compound & symmetry & case & theory & remark & result \\
\hline
Ti$_{2}$RuCoSi$_{2}$ & Pmn2$_{1}$ & - & DFT (r2SCAN) & - & volume 14 Å³/atom \\
Ag$_{7}$In$_{3}$ & P-1 & neutral silver vacancy (site 1 of 4), indium-rich, 30 atoms/cell & DFT (r2SCAN) & - & formation energy 0.4 eV \\
CaIrInGa2Al & Pmma & (001) surface, 14.2 Å film & hybrid DFT (HSE06) & doubtful: it includes the strain energy of another functional's geometry & surface energy 1.1 J/m2 \\
Ti5V3Al2N6 & P3m1 & - & r²SCAN+D3(BJ)-ATM & - & density of states within about 0.4 eV of the Fermi level 0.517 states/eV per atom \\
Zr2Zn2GaAl & P-6m2 & (11-20) surface, 8.5 Å film & DFT (r2SCAN) & - & work function 4.5 eV \\
RaAs$_{2}$O$_{6}$ & P-31m & (10-11)-oriented surface, 10.4 Å slab & DFT (r2SCAN) & - & ionization energy 6.9 eV \\
BaZnOS & Pca2$_{1}$ & (110)-oriented surface, 10.2 Å slab & sX-LDA & - & ionization energy 4.8 eV \\
VW$_{3}$CN$_{3}$ & P3m1 & neutral interstitial nitrogen, 32 atoms per supercell & SOGGA & - & density of states within about 0.4 eV of the Fermi level 0.336 states/eV per atom \\
ordered Ga$_{0.625}$Al$_{0.375}$P & Pm & - & PBE0 & - & calculated widest gap near the Fermi level 2.921 eV; calculated gap between filled and empty levels 2.921 eV \\
ordered TiIn$_{0.5}$Ga$_{0.5}$ & P4/mmm & (110)-oriented surface, 6.1 Å slab & hybrid DFT (HSE06) & - & density of states within about 0.2 eV of the Fermi level 0.628 states/eV per atom \\
Nb$_{4}$TeSe$_{3}$S$_{4}$ & Pm & - & rVV10 & - & volume 22 Å³/atom \\
ZrScPd$_{16}$ & C2/m & - & HSE12s & - & density of states within about 0.4 eV of the Fermi level 0.625 states/eV per atom \\
AlGeP & P3m1 & (11-20)-oriented surface, 5.9 Å slab & HSEsol & - & calculated band gap 0.0 eV \\
Rh$_{3}$CoGa$_{4}$ & P4/mmm & (110)-oriented surface, 4.2 Å slab & DFT (r2SCAN) & - & calculated band gap 0.0 eV \\
MnFeAs & P-62m & (10-10) surface, 10.7 Å film & DFT (r2SCAN) & - & work function 4.3 eV \\
Mg$_{2}$Pb$_{3}$S$_{4}$Se & R-3m & - & hybrid DFT (HSE06) & - & calculated band gap 0.9 eV \\
Rb$_{2}$TaSCl$_{5}$ & I4mm & neutral chlorine vacancy (5-fold site), 36-atom cell, μ$_{i}$ = μ$_{i}$(pure element) & r²SCAN+rVV10 & - & formation energy 3.0 eV \\
Ca$_{3}$Mg$_{3}$In$_{2}$Ga & - & (10-10) film, ~14 Å thick, indexed on the ordered crystal's axes & GAM & - & calculated band gap 0.0 eV \\
wolframite-type MgWO4 & P2/c & (001) surface, 9.9 Å film & LAK & doubtful: it includes the strain energy of another functional's geometry & surface energy 1.3 J/m2 \\
MgHgSi$_{2}$P$_{4}$ & I-4 & - & WC & doubtful: it includes the strain energy of another functional's geometry & formation energy -0.3 eV/atom \\
YWN3 & P21/m & Sr substituting for Y, 1 in 8 & hybrid DFT (HSE06) & - & calculated gap between filled and empty levels 0.000 eV \\
GeGaSbSe & P3m1 & sheet, 1 layer & HSE06+D3 & - & ionization energy 5.2 eV \\
ordered WSe$_{0.5}$Te$_{1.5}$ & Cm & sheet, 1 ML & rVV10 & - & calculated band gap 1.1 eV \\
LaPd2Ga & P63/mmc & (10-10) surface, 3.8 Å film & hybrid DFT (HSE06) & doubtful: it includes the strain energy of another functional's geometry & surface energy 1.4 J/m2 \\